Simulation summary

Compound  Symmetry  Case  Method  Remark  Result
La2Cu2O2TeS  P4mm  Zr on La's site, site 1b at 0.5 0.5 0.27  HSE06  -  transition level above valence band (+1/0) 1.65 eV; transition level below conduction band (+1/0) 0.65 eV
trigonal Ce$_2$N$_2$Se  P$\bar{3}$m1  (01$\bar{1}$1) surface plane, top layer N, then Ce, from the bulk band edges  r2SCAN  -  ionization potential 5.00 eV
tetragonal Mg$_3$BN$_3$ (magnesium boron nitride)  P4/mmm  N$_{\mathrm{B}}$, at the defect's most favorable μ limit  r2SCAN with HSE06 band edges  further charges may be stable  formation energy with Fermi level at valence band top (charge 0) 3.49 eV; formation energy with Fermi level at valence band top (charge -1) 4.58 eV; formation energy with Fermi level at valence band top (charge -2) 5.67 eV
hexagonal Ba$_2$CuZn  P6$_3$/mmc  -  r2SCAN+rVV10  -  layer strain when freed 0.5 %; layer spacing in the crystal 8.22 Å; shortest contact between layers 4.77 Å